First-principles data

C12Li in P6/mmm by r²SCAN+rVV10 -> unscreened intraband plasma energy 4.87 eV, minimum unscreened plasma energy over polarizations 2.35 eV, lowest bulk plasmon energy 6.59 eV, −ε′/ε″ (633 nm) 0.23, solar absorptivity of the opaque material 51 %, visible light transmittance of a 10 nm film 79 %
Sc2HfCo in Pnma by r²SCAN -> unscreened intraband plasma energy 2.09 eV, minimum unscreened plasma energy over polarizations 1.63 eV, lowest bulk plasmon energy 14.73 eV, solar absorptivity of the opaque material 45 %, visible light transmittance of a 10 nm film 22 %, hyperbolic bandwidth 0.00 eV
Ag3MgSr2 in Cm by r²SCAN -> unscreened intraband plasma energy 4.52 eV, minimum unscreened plasma energy over polarizations 3.91 eV, lowest bulk plasmon energy 8.00 eV, −ε′/ε″ (633 nm) 0.97, solar absorptivity of the opaque material 29 %, visible light transmittance of a 10 nm film 38 %
Mg2Ni3P in P63/mmc by r²SCAN -> unscreened intraband plasma energy 3.11 eV, minimum unscreened plasma energy over polarizations 2.55 eV, lowest bulk plasmon energy 17.41 eV, −ε′/ε″ (633 nm) 0.15, solar absorptivity of the opaque material 43 %, visible light transmittance of a 10 nm film 32 %
InWZr2 in P4/mmm by r²SCAN -> unscreened intraband plasma energy 3.92 eV, minimum unscreened plasma energy over polarizations 3.21 eV, lowest bulk plasmon energy 16.32 eV, solar absorptivity of the opaque material 47 %, visible light transmittance of a 10 nm film 20 %, hyperbolic bandwidth 0.00 eV
MgZn2Al in P4/mmm by r²SCAN -> unscreened intraband plasma energy 9.65 eV, minimum unscreened plasma energy over polarizations 9.34 eV, lowest bulk plasmon energy 13.07 eV, −ε′/ε″ (633 nm) 1.1, solar absorptivity of the opaque material 14 %, visible light transmittance of a 10 nm film 11 %
Ir3Mg2Nb in Cmmm by r²SCAN -> unscreened intraband plasma energy 2.60 eV, minimum unscreened plasma energy over polarizations 1.69 eV, lowest bulk plasmon energy 18.26 eV, solar absorptivity of the opaque material 45 %, visible light transmittance of a 10 nm film 21 %, hyperbolic bandwidth 0.00 eV
CoGa5Sm in P4/mmm by r²SCAN -> unscreened intraband plasma energy 4.76 eV, minimum unscreened plasma energy over polarizations 3.55 eV, lowest bulk plasmon energy 14.80 eV, solar absorptivity of the opaque material 41 %, visible light transmittance of a 10 nm film 16 %, hyperbolic bandwidth 0.00 eV
Ga7LaPd5 in Imm2 by r²SCAN -> unscreened intraband plasma energy 3.14 eV, minimum unscreened plasma energy over polarizations 2.29 eV, lowest bulk plasmon energy 13.83 eV, −ε′/ε″ (633 nm) 0.32, solar absorptivity of the opaque material 38 %, visible light transmittance of a 10 nm film 26 %
Hg2Na3 in P42/mnm by r²SCAN -> unscreened intraband plasma energy 3.42 eV, minimum unscreened plasma energy over polarizations 2.87 eV, lowest bulk plasmon energy 2.65 eV, transparency window width above the plasmon energy 0.00 eV, −ε′/ε″ (633 nm) 1.7, solar absorptivity of the opaque material 28 %
Cu3Sn4 in C2/m by r²SCAN -> unscreened intraband plasma energy 7.00 eV, minimum unscreened plasma energy over polarizations 6.56 eV, lowest bulk plasmon energy 13.86 eV, −ε′/ε″ (633 nm) 1.0, solar absorptivity of the opaque material 21 %, visible light transmittance of a 10 nm film 16 %
Zr6PdTe2 in P-62m by r²SCAN -> unscreened intraband plasma energy 2.81 eV, minimum unscreened plasma energy over polarizations 1.29 eV, lowest bulk plasmon energy 17.43 eV, solar absorptivity of the opaque material 42 %, visible light transmittance of a 10 nm film 22 %, hyperbolic bandwidth 0.00 eV
IrPd2Zn8 in Immm by r²SCAN -> unscreened intraband plasma energy 5.55 eV, minimum unscreened plasma energy over polarizations 4.54 eV, lowest bulk plasmon energy 13.68 eV, −ε′/ε″ (633 nm) 0.21, solar absorptivity of the opaque material 38 %, visible light transmittance of a 10 nm film 28 %
Zr12Zn3In in P4/mmm by r²SCAN -> unscreened intraband plasma energy 3.23 eV, lowest bulk plasmon energy 16.13 eV, −ε′/ε″ (633 nm) 0.24, solar absorptivity of the opaque material 37 %, visible light transmittance of a 10 nm film 23 %, hyperbolic bandwidth 0.00 eV
C2Ga2Ta3Ti in P3m1 by r²SCAN -> unscreened intraband plasma energy 4.00 eV, minimum unscreened plasma energy over polarizations 2.77 eV, lowest bulk plasmon energy 20.39 eV, solar absorptivity of the opaque material 47 %, visible light transmittance of a 10 nm film 27 %, hyperbolic bandwidth 0.00 eV
Pd5Sn2Y in Immm by r²SCAN -> unscreened intraband plasma energy 4.26 eV, minimum unscreened plasma energy over polarizations 2.94 eV, lowest bulk plasmon energy 11.10 eV, solar absorptivity of the opaque material 42 %, visible light transmittance of a 10 nm film 28 %, hyperbolic bandwidth 0.00 eV